{"compound": "bare bixbyite Y2O3(111)", "system": "F atom (in F5Mo; bonded to Mo, and to Y of the surface) of reacted MoF6 (split into F5Mo (on O and Y) and F (on Y)), coverage 0.52 per nm²", "method": "r²SCAN on r²SCAN+rVV10 geometries", "remark": "other products may be lower", "Q_Bader of F (ground state) [e]": -0.68}
{"compound": "hydroxylated hexagonal La2O3(0001), with 10.0 OH per nm²", "system": "F atom (in F5W; bonded to W; F-W 1.90 Å; one of 2 alike) of the adsorbed product of the step O-H* + WF6 → O-WF5* + HF, coverage 0.83 per nm²", "method": "r²SCAN on r²SCAN+rVV10 geometries", "remark": "one of several forms of this termination; the surface is metastable, as it has a lower form; the product may have lower forms; a little less sure, as it converged slowly", "Bader charge on F in the core-hole state, including the charge of the hole [e]": 0.04, "Bader electron gain ΔN of the adsorbate in response to core ionization (overestimates the transferred charge)": 0.33}